Simulation summary

Task: estimate the DFT (r2SCAN) result for the As(Se) defect (site 1 of 3) in Cd₂Hg₄S₃Se₃ [Cm, No. 8] (16.7% As).
Answer: lattice parameter along the a axis 18.75 angstrom, cell length b 4.213 angstrom, unit-cell parameter c 8.544 angstrom, doped-site bond distance d_avg, averaged over the 4 nearest neighbours 2.560 angstrom and per-atom volume change ΔV/V_0 -0.477 %

Q: What does DFT (r2SCAN) give for Zr₄SnC₂As [Amm2, No. 38]?
A: The lattice parameter along the a axis is 13.59 angstrom, the cell length b is 3.431 angstrom, the unit-cell parameter c is 5.943 angstrom, the mass density is 6.981 g cm⁻³, the mean NN distance is 2.485 angstrom and the average distance from As to its 12 nearest neighbors is 3.088 angstrom.

Task: estimate the DFT (r2SCAN) result for Na substituting for In in InTe [Fm-3m] (1 in 16).
Answer: lattice parameter along the a axis 6.224 angstrom, doped-site bond distance d_avg, averaged over the 6 nearest neighbours 3.138 angstrom and per-atom volume change ΔV/V_0 -0.313 %

Q: What does r2SCAN+D3(BJ) give for Sb substituting for Se (site 2 of 8) in Hf2ZrSnSe8 [P3m1] (1 in 24)?
A: The lattice parameter along the a axis is 3.788 angstrom, the unit-cell parameter c is 24.54 angstrom, the doped-site bond distance d_avg, averaged over the 3 nearest neighbours is 2.919 angstrom and the per-atom volume change ΔV/V_0 is -0.645 %.